Simulation summary

formula & symmetry & case & functional & remark & result \\
\hline
calcium lithium zinc phosphide Ca$_3$Li$_2$Zn$_2$P$_4$ & P-3m1 & - & PBEsol & - & elastic stiffness coefficient c$_{13}$ 31.00 GPa; elastic stiffness coefficient c$_{33}$ 98.89 GPa; elastic stiffness coefficient c$_{44}$ 40.96 GPa; Poisson's ratio (Voigt–Reuss–Hill average) 0.204; polycrystalline longitudinal elastic wave velocity v$_l$ 6.232 km/s; transverse sound velocity v$_t$ of the polycrystalline aggregate 3.799 km/s \\
InSb3STe5 & Pm & on the lattice of BiSb3STe5 & MACE-MPA-0+D3(BJ) (machine-learned potential) & without LO-TO splitting & highest Γ-point phonon frequency 177 cm⁻¹ \\
rubidium cadmium fluoride Rb$_2$CdF$_6$ & Fm-3m & - & MS-PBEl & doubtful: a missing or small moment may come from starting with too little spin, or none & electronic DOS in a window of about ±0.2 eV centered on the Fermi energy 1.099 states/eV per atom \\
Ca4PSbO & I4mm & - & SevenNet-0 (machine-learned potential) & - & arithmetic mean of the Voigt and Reuss shear moduli 23.28 GPa; VRH Young's modulus 60.21 GPa; elastic stiffness coefficient c$_{11}$ 87.94 GPa; elastic stiffness coefficient c$_{12}$ 33.31 GPa; elastic stiffness coefficient c$_{13}$ 30.81 GPa; elastic stiffness coefficient c$_{33}$ 73.40 GPa \\
CoPt7 & Fm-3m & - & PBEsol & doubtful & net spin moment 0.48 μB per atom \\
MgV$_4$C$_2$Sb & P-6m2 & - & PBEsol+DMFT & - & largest paramagnetic-state d-shell local moment at long times 0.226 μ_B; largest instantaneous d-shell magnetic moment 1.850 μ_B; quasiparticle mass enhancement 1/Z 1.276 \\
AlGa$_3$N$_2$P$_2$ & P3m1 & - & PBEsol & - & bulk modulus K 111 GPa \\
hafnium nickel sulfide Hf$_2$NiS$_4$ & Cm & - & HSE06 & - & Γ-point frequency of the computational cell's topmost phonon branch 376.8 cm⁻¹ \\
rubidium silver fluoride Rb$_3$AgF$_4$ & Immm & - & LDA & - & electron band mass 0.61 mₑ \\
chalcopyrite BeSiAs$_2$ & - & - & HSE06 & - & theoretical E$_g$ 1.69 eV \\
lanthanum manganese cobalt silicide La$_2$MnCoSi$_6$ & Amm2 & (001)-plane biaxial strain: -2.25% & HSE06 & - & atomic volume 16.3 Å³ per atom \\
Ag2In2Sb & P-3m1 & - & r2SCAN+rVV10 & - & electronic DOS in a window of about ±0.2 eV centered on the Fermi energy 0.435 states/eV per atom \\